According to r2SCAN meta-GGA, an O atom (bonded to 2 In and 1 Zn at 1.88 to 2.07 Å) in amorphous InGaZnO4 (cooled at 270 K/ps) (defect-free, quenched sample 8) (remark: such values missed their lab check; a learned potential made the glass) has a quadrupole coupling C_Q of ¹⁷O of 5.05 MHz and a field-gradient asymmetry η of 0.61.